Simulation summary

Compound	System	Theory	Remark	Segregation energy from the same sort of site in bulk CuAl2 (negative if bound) (most stable site) [eV]
Mo substituting for Al at the Σ5 (310)[001] symmetric tilt grain boundary in θ-CuAl2	solute coverage of 1.1 nm⁻²	r2SCAN meta-GGA	not checked against measurements; may include another fault beside the boundary	-0.56